We ran PBEsol on rescaled r2SCAN geometries on a pair of substitutional vanadium (replacing copper) and interstitial oxygen atoms in copper (Cu) [Fm-3m] (supercell of 108 sites, pair distance 1.76 Å, 3 shared host neighbours, O with 3 neighbouring Cu) (remark: not checked against measurements) and found that its E_bind (> 0 attractive, < 0 repulsive) is 0.868 eV.

When single Pb atom on suspended single-layer GaSe with one V_Se in the top face is calculated with RPBE on r2SCAN+rVV10 geometries (remark: the same calculation in r2SCAN+rVV10 missed its lab check; may not be converged), the binding strength at the deepest site, measured from the isolated atom (positive if bound) is 1.71 eV, the relative energy of the permeation transition state (reference: isolated atom) is 0.51 eV, the energy of the most strongly bound site measured from the adatom state on the pristine sheet is -1.34 eV and the E_TS for penetration vs. adatom on the pristine sheet is 0.88 eV.

When one O atom on free-standing single-layer 1H-MoS2 with an opposite-face S divacancy of minimal separation is calculated with r2SCAN+rVV10 (remark: barely checked against measurements), the energy released on binding the free atom at its most stable site is 7.10 eV, the formation energy at the deepest site with ½ O2 as reference is -4.30 eV and the ΔE_trap at the deepest site (relative to a pristine-sheet adatom, negative if trapped) is -3.72 eV.

We ran RPBE on rescaled r2SCAN geometries on interstitial F paired with Mn substituting for Cu in copper dialuminide (CuAl2) [I4/mcm] (structure: θ phase, supercell size: 96 sites) (remark: not checked against measurements; the functionals find different magnetic states) and found that its E_bind for the most energetically favourable geometry found (positive if bound) is 0.007 eV.